Computed values

(001) SnF4, top Sn atom (originally bonded to 6 F) carrying 4 acac (the surface has 4 F fewer), 1.65 nm² slab cell; r2SCAN+rVV10 (remark: a state is an ion pair, not a neutral adsorbed molecule; a state may be metastable; crowded by its periodic images); Bader charge of the Sn atom 2.69 e; Σq_Bader over the ligands -2.22 e; outward movement of the Sn atom 4.34 Å; residual coordination number of the Sn atom to the surface 0.0
uncovered (110) surface of SnO2 in the rutile structure, top Sn atom (originally bonded to 5 O) carrying 2 CH3COO (the surface has 2 H on its O atoms), 1.29 nm² slab cell; r2SCAN+rVV10 (remark: a state may be metastable; sensitive to the slab's thickness); Bader charge of the Sn atom 2.58 e; Σq_Bader over the ligands -1.27 e; outward movement of the Sn atom 0.94 Å; minimum Sn-surface bond length 2.08 Å; residual coordination number of the Sn atom to the surface 4